First-principles data

With r2SCAN+rVV10 with HSE06 band edges, we obtain for the point defect Ta_Al in aluminum antimonide (remark: spin-orbit coupling matters here, and is left out; less sure for a partly filled d or f shell; a charge may not be stable) a (+2/+1) thermodynamic transition level above the valence band edge of 0.09 eV, a (+2/+1) thermodynamic transition level below the conduction band edge of 1.67 eV, an acceptor ionization energy (0/-1) of 1.65 eV, a (0/-1) thermodynamic transition level below the conduction band edge of 0.11 eV, a (-1/-2) thermodynamic transition level above the valence band edge of 1.71 eV and a (-1/-2) thermodynamic transition level below the conduction band edge of 0.04 eV.
With G₀W₀@r2SCAN + r2SCAN relaxation energies, we obtain for interstitial B in Si2CN4 in Aea2 (remark: a lower state may be missing; an unsure finite-size correction; the carriers may be the host's own; a charge may not be stable; the host's gap may be too narrow; not converged with the cell's size; not checked against measurements) a (-2/-3) thermodynamic transition level above the valence band edge of 5.50 eV.
With HSE06, we obtain for oxygen interstitial in low-density a-InGaZnO4 with a density of 5.53 g cm⁻³ (at a site where it rests at charge 0 as a peroxide ion, with O bonded to Zn at 1.89 Å, In at 2.10 Å, and O bonded to Ga at 1.88 Å, Zn at 2.13 Å) (remark: a learned potential made the glass; not checked against measurements, and a related check on crystals missed; one site in one model; includes a lasting rearrangement of the glass) a (0/-2) thermodynamic transition level above the valence band edge of 1.55 eV.
Calculations on Al on Cu's site in Cu2O in Pn-3m with HSE06 (remark: spin-orbit coupling matters here, and is left out) yield a (+1/0) thermodynamic transition level above the valence band edge of 1.17 eV and a donor ionization energy (+1/0) of 0.86 eV.
With HISS, we obtain for P on Al's site in alpha-Al2O3 in R-3c (net spin 1 μB at charge -1 and 0 μB at charge -2) (remark: this method missed its lab check) a (-1/-2) thermodynamic transition level above the valence band edge of 6.85 eV and a (-1/-2) thermodynamic transition level below the conduction band edge of 2.59 eV.
With DD-RSH-CAM, we obtain for the point defect Li_Si in low quartz (silica) (remark: not converged with the cell's size; the host's gap may be too wide) a (+3/+2) thermodynamic transition level above the valence band edge of 3.31 eV and a (+3/+2) thermodynamic transition level below the conduction band edge of 7.61 eV.
Calculations on Ni on Al's site in In3AlAs4 in P-43m (an ordered alloy) with DD-RSH-CAM (remark: spin-orbit coupling matters here, and is left out; less sure for a partly filled d or f shell; this method missed its lab check) yield an acceptor ionization energy (0/-1) of 0.01 eV and a (0/-1) thermodynamic transition level below the conduction band edge of 1.15 eV.
Calculations on Mg on Si's site in β-Si3N4 in P63/m with HSE06 (remark: not converged with the cell's size; the host's gap may be too narrow) yield an acceptor ionization energy (0/-1) of 0.52 eV and a (0/-1) thermodynamic transition level below the conduction band edge of 5.24 eV.
Calculations on the point defect Mg_i in ordered AlSb0.5As0.5 in P-4m2 (ordered phase of the alloy) with DD-RSH-CAM (remark: a lower state may be missing; spin-orbit coupling matters here, and is left out; a less sure level; may be too deep; a charge may not be stable; this method missed its lab check) yield a (+2/+1) thermodynamic transition level above the valence band edge of 1.10 eV, a (+2/+1) thermodynamic transition level below the conduction band edge of 0.34 eV, a (+1/0) thermodynamic transition level above the valence band edge of 1.31 eV and a donor ionization energy (+1/0) of 0.14 eV.
Calculations on substitutional Ti on the W site with an adjacent H adatom in freestanding single-layer 2H-WSe2 with HSE06 (remark: depends on the cell's size; the same atoms are lower as another defect; such values missed their lab check) yield a (+1/0) thermodynamic transition level above the valence band edge of -0.17 eV, a donor ionization energy (+1/0) of 2.25 eV and an ε(+1/0) − E_vac of -5.65 eV.
Calculations on Cr on B's site in h-BN in P63/mmc with r2SCAN+rVV10 with HSE06 band edges (remark: less sure for a partly filled d or f shell; a charge may not be stable; the host's gap may be too narrow; this method missed its lab check) yield a (-1/-2) thermodynamic transition level above the valence band edge of 5.51 eV and a (-1/-2) thermodynamic transition level below the conduction band edge of 0.00 eV.
With HSE06, we obtain for the point defect Ta_Hf in hafnium oxide in Pca21 (N↑ − N↓ equivalent to 2 μB at q = -1 and 1 μB at q = -2) (remark: one charge is never the lowest (negative U)) a (-1/-2) thermodynamic transition level above the valence band edge of 5.41 eV and a (-1/-2) thermodynamic transition level below the conduction band edge of 0.68 eV.
When Ge (Fd-3m) is measured, the defect level below the conduction band is 0.28 eV (for Se, 300 K, donor). Calculations on the point defect Se_Ge in germanium with DD-RSH-CAM (remark: an unsure finite-size correction; spin-orbit coupling matters here, and is left out; this method missed its lab check) yield a (+1/0) thermodynamic transition level above the valence band edge of 0.50 eV and a donor ionization energy (+1/0) of 0.21 eV.
Calculations on Re on Si's site in Si2ON2 in Cmc21 with r2SCAN with HSE06 band edges (remark: spin-orbit coupling matters here, and is left out; less sure for a partly filled d or f shell; an unsure finite-size correction; the host's gap may be too narrow) yield a (-2/-3) thermodynamic transition level above the valence band edge of 5.63 eV and a (-2/-3) thermodynamic transition level below the conduction band edge of 0.98 eV.
With rev-vdW-DF2, we obtain for Sn-site Ga in free-standing 1T-SnSe2 single layer (remark: a carrier spreads over the cell; one charge is never the lowest in HSE06 (negative U); such values missed their lab check) an acceptor ionization energy (0/-1) of 0.36 eV, a (0/-1) thermodynamic transition level below the conduction band edge of 0.35 eV and an ε(0/-1) − E_vac of -5.81 eV.
With HSE06, we obtain for the point defect H_i in C-type yttrium oxide (minimum-energy configuration at every charge state) (remark: not checked against measurements) a (+1/-1) thermodynamic transition level above the valence band edge of 3.49 eV, a d(ET − EV)/dp, +1/-1 level of 3 meV/GPa and a pressure coefficient of EC − ε(+1/-1) of 26 meV/GPa.
With DD-r2SCAN, we obtain for the Mg_Al–Si_Al center in aluminum nitride (minimum-energy configuration at every charge state) (remark: not checked against measurements) a (+1/0) thermodynamic transition level above the valence band edge of 0.71 eV, a d(ET − EV)/dp, +1/0 level of -5 meV/GPa and a pressure coefficient of EC − ε(+1/0) of 49 meV/GPa.
With HSE06, we obtain for interstitial Ti in ZrO2 in P42/nmc (remark: a lower state may be missing; less sure for a partly filled d or f shell; the host's gap may be too narrow; this method missed its lab check) a (+2/+1) thermodynamic transition level above the valence band edge of 4.20 eV, a (+2/+1) thermodynamic transition level below the conduction band edge of 1.54 eV, a (+1/0) thermodynamic transition level above the valence band edge of 4.47 eV and a donor ionization energy (+1/0) of 1.27 eV.
With r2SCAN+rVV10+SOC, we obtain for Al on Mo's site in free-standing monolayer 2H-MoS2 (remark: such values missed their lab check) a (-1/-2) thermodynamic transition level above the valence band edge of 1.91 eV, a (-1/-2) thermodynamic transition level below the conduction band edge of -0.18 eV and an ε(-1/-2) − E_vac of -4.21 eV.
Calculations on an adatom of F on free-standing monolayer GaTe with HSE06 (remark: the same atoms are lower as another defect; such values missed their lab check) yield a (+1/0) thermodynamic transition level above the valence band edge of 1.03 eV, a donor ionization energy (+1/0) of 1.14 eV, an ε(+1/0) − E_vac of -4.69 eV, an acceptor ionization energy (0/-1) of 1.17 eV, a (0/-1) thermodynamic transition level below the conduction band edge of 1.01 eV and an ε(0/-1) − E_vac of -4.56 eV.
With r2SCAN with HSE06 band edges, we obtain for the point defect I_Si in silicon a (+2/+1) thermodynamic transition level above the valence band edge of 0.40 eV, a (+2/+1) thermodynamic transition level below the conduction band edge of 0.74 eV, a (+1/0) thermodynamic transition level above the valence band edge of 0.99 eV and a donor ionization energy (+1/0) of 0.15 eV.
Calculations on As on S's site in free-standing monolayer 1T-ZrS2 with r2SCAN+rVV10 (remark: such values missed their lab check) yield a (+2/+1) thermodynamic transition level above the valence band edge of 0.36 eV, a (+2/+1) thermodynamic transition level below the conduction band edge of 1.17 eV, an ε(+2/+1) − E_vac of -6.44 eV, a (+1/-1) thermodynamic transition level above the valence band edge of 0.61 eV, a (+1/-1) thermodynamic transition level below the conduction band edge of 0.92 eV and an ε(+1/-1) − E_vac of -6.19 eV.
With G₀W₀@r2SCAN + r2SCAN relaxation energies, we obtain for the point defect Ge_Be in wurtzite beryllium oxide in P63mc (remark: the host's gap may be too narrow; not converged with the cell's size; not checked against measurements) an acceptor ionization energy (0/-1) of 8.34 eV and a (-1/-2) thermodynamic transition level above the valence band edge of 8.62 eV.
Calculations on the point defect Zr_Zn in zinc selenide with HSE06 (remark: less sure for a partly filled d or f shell; the host's gap may be too narrow) yield a (+2/+1) thermodynamic transition level above the valence band edge of 1.30 eV, a (+2/+1) thermodynamic transition level below the conduction band edge of 1.12 eV, a (+1/0) thermodynamic transition level above the valence band edge of 2.22 eV and a donor ionization energy (+1/0) of 0.20 eV.